Crystal; Space group; System; Theory; Result
niobium monophosphide; I4_1md; (100) plane strained biaxially by +1.5%, remaining dimensions unchanged; PBEsol; lowest ω_opt(Γ) (< 0 if imaginary) 177.1 cm⁻¹
N3Sc2Y; P-3m1; (0001) in-plane biaxial strain of -1.6%; PBE; lowest ω_opt(Γ) (< 0 if imaginary) 148.2 cm⁻¹
Cd2ClSb; P3m1; -; PBE; lowest ω_opt(Γ) (< 0 if imaginary) 20.00 cm⁻¹
HfLi2MoO6; R-3; -; LDA; "lowest ω_opt(Γ) (< 0 if imaginary) 110.4 cm⁻¹; relative permittivity εr (electronic contribution, averaged over directions) 6.190"